Simulation summary

Within rev-vdW-DF2, decomposition of CO₂* to CO* + O* on Al/Co-terminated CoAl(110) preloaded with 6.6 CO/nm² (supercell area of 0.91 nm²) (remark: not checked against measurements; the layer rearranges into a higher form than its reference, and a lower one may exist) is found to have an energy change of the surface reaction, each species adsorbed on its own of -1.35 eV.
C_O in macedonite (PbTiO₃) (2c Wyckoff site, 2 Ti neighbors, mean distance 1.97 Å) was studied in r²SCAN, where its shortest C–O separation, defect charge +6 equals 1.28 Å and its carbon displacement from the lattice site in the +6 charge state equals 2.28 Å.